Task: estimate the HSE06+D3 result for C₄H₁₂F₄O₂Se₂Sn₂ (P1̄, #2) (remark: doubtful: the cell may not be fully relaxed).
Answer: effective mass of electrons 1.38 m_0

Task: estimate the mBEEF result for CdGeCl₆ (R3̄, #148) (at the lattice parameters of CdSnCl₆).
Answer: effective mass of electrons 0.59 m_0